DFT results

[hybrid DFT (HSE06)] Cl1 I1 P1 Sb1 Sr4 [#2], P-1 configuration (remark: doubtful: it includes the strain energy of another functional's geometry): energy relative to the P2/m ordering = -7.195 meV per atom
[DFT (r2SCAN)] Hf4N3 [R-3m], -1.5% biaxial strain in the (0001) plane: DOS within ~0.2 eV of E_F = 0.332 states/eV per atom, strain-induced change in total energy = 10.11 meV per atom, mean in-plane stress (negative in compression) = -8.066 GPa
[DFT-PBEsol] YNiSi [I41md]: DOS within ~0.2 eV of E_F = 0.721 states/eV per atom
[PET-OMat-S+D3(BJ) (machine-learned potential)] BaFeTeO6 [P312]: volume per atom = 15.2 A^3/atom
[LAK] Pt1 Ru4 V5 [#123], lattice parameters set to V₅Ru₄Co values: net spin moment = 0.59 Bohr magnetons per atom
[PET-OMat-S (machine-learned potential)] Sn3Ge5 [P-43m] (remark: without LO-TO splitting): maximum zone-center phonon frequency (no LO-TO splitting) = 236 cm⁻¹
[DFT-PBEsol] As1 Ni3 Sr4 [#25]: volume per atom = 25.3 A^3/atom
[DFT-PBEsol] CeScSi [I4/mmm]: a-axis lattice constant = 4.172 angstrom, c = 15.58 angstrom, mass per unit volume = 5.223 g/cm3, average nearest-neighbour interatomic distance = 2.914 angstrom; vs expt.: a = 4.295, c = 15.78 Å (Ca2As type)